- IrNi2AgO6 (R3): DFT (PBEsol) density of states within about 0.4 eV of the Fermi energy 0.706 states/eV per atom, spin polarization near the Fermi level -9.85 %, largest on-site spin moment 1.025 Bohr magnetons
- Ta₂Mn₃Ge (P6₃/mmc), neutral point defect v_Ge, periodic cell with 36 atoms: r2SCAN meta-GGA density of states within about 0.4 eV of the Fermi energy 0.836 states/eV per atom, spin polarization near the Fermi level -2.60 %, net μ_spin per cell 29.21 Bohr magnetons, largest on-site spin moment 2.471 Bohr magnetons
- CoFe (P4mm), point defect Cu_Co (site 3 of 4), 1 of 16 replaced: DFT (PBEsol) density of states within about 0.4 eV of the Fermi energy 0.832 states/eV per atom, spin polarization near the Fermi level -54.46 %, net μ_spin per cell 68.31 Bohr magnetons, largest on-site spin moment 2.740 Bohr magnetons
- Ca₂Ag₅Zn₂ (P4/mmm): GAM density of states within about 0.4 eV of the Fermi energy 0.400 states/eV per atom
- ordered YPt₂Ge₀.₅Si₁.₅ (P4̄m2), neutral point defect Y_Pt (site 1 of 3), periodic cell with 30 atoms: r2SCAN meta-GGA density of states within about 0.4 eV of the Fermi energy 0.367 states/eV per atom
- Zr₃Ti₄As₄ (Immm): HSE06 hybrid DFT density of states within about 0.4 eV of the Fermi energy 0.447 states/eV per atom
- ordered HfSe₁.₇₅Te₀.₂₅ (P3m1), neutral point defect v_Se (site 7 of 7), periodic cell with 36 atoms: HSE06+D3(BJ) density of states within about 0.4 eV of the Fermi energy 0.232 states/eV per atom
- La3Cr2N6 (I4/mmm): vdW-DF density of states within about 0.4 eV of the Fermi energy 0.525 states/eV per atom, spin polarization near the Fermi level 51.65 %
- Ta₂AgAl₃ (P6₃/mmc), neutral point defect Al_Ag, periodic cell with 36 atoms: r2SCAN+SOC density of states within about 0.4 eV of the Fermi energy 0.268 states/eV per atom
- SrMg₅Ni₂ (C2/m): r2SCAN meta-GGA density of states within about 0.4 eV of the Fermi energy 0.531 states/eV per atom
- Rh₂Cu₅ (P1̄): r2SCAN meta-GGA density of states within about 0.4 eV of the Fermi energy 0.922 states/eV per atom
- Sr₂CaPd₃Sb₄ (P4̄m2): r2SCAN+SOC density of states within about 0.4 eV of the Fermi energy 0.405 states/eV per atom
- ZrMo2N3 (P63/mcm), neutral Mo-on-Zr antisite, 36-atom cell: HSE06 hybrid DFT density of states within about 0.4 eV of the Fermi energy 0.348 states/eV per atom
- TiMoSe2Te2 (C2/m): vdW-DF2 density of states within about 0.4 eV of the Fermi energy 0.738 states/eV per atom
- MgY₃Sc₃Se₈ (R3̄m): HSEsol density of states within about 0.4 eV of the Fermi energy 0.245 states/eV per atom
- HfPo (P6₃/mmc): r2SCAN+SOC density of states within about 0.4 eV of the Fermi energy 0.387 states/eV per atom